First-principles data

GaInAsBi (Pmm2) | DFT (PBEsol) | cell volume per atom 29.8 Å³/atom
Sn<sub>2</sub>Ge<sub>3</sub>Si<sub>3</sub> (Cm), -0.5% uniaxial strain along [100] | GFN1-xTB (tight binding) | cell volume per atom 25.0 Å³/atom
Pt5CoSi2Ge (Pm), +1% biaxial strain in the (001) plane | DFT (PBEsol) | cell volume per atom 14.2 Å³/atom
YSc<sub>4</sub>In<sub>2</sub>N<sub>7</sub> (R3m), -2% biaxial strain in the (11-20) plane | PET-OMAD-S (machine-learned potential) | cell volume per atom 11.6 Å³/atom
PdPtNi<sub>6</sub>Si<sub>8</sub> (Pm) | GFN1-xTB (tight binding) (remark: doubtful: it relaxed to a cell whose proportions differ from the given one's by over 8%) | cell volume per atom 14.5 Å³/atom
Sn<sub>3</sub>C<sub>2</sub>Ge (I-4m2) | DFT (PBE) | cell volume per atom 20.3 Å³/atom
CrFeBAs (Pmn2<sub>1</sub>) | PET-OMat-S (machine-learned potential) | cell volume per atom 11.3 Å³/atom
Ba<sub>4</sub>AlSn<sub>3</sub> (Pmm2), +2.4% biaxial strain in the (001) plane | DFT (PBE) | cell volume per atom 41.0 Å³/atom
InGa<sub>2</sub>AsSb<sub>2</sub> (Cm) | DFT (PBEsol) | cell volume per atom 28.4 Å³/atom
Mn<sub>2</sub>Fe<sub>2</sub>PtNi<sub>3</sub> (Amm2), +1% uniaxial strain along [100] | PET-OMat-S (machine-learned potential) | cell volume per atom 12.5 Å³/atom
ThPt (Cmcm) | DFT (PBEsol) | cell volume per atom 23.9 Å³/atom
AlB<sub>3</sub>N<sub>4</sub> (Imm2), at 2 GPa | GFN1-xTB (tight binding) | cell volume per atom 10.1 Å³/atom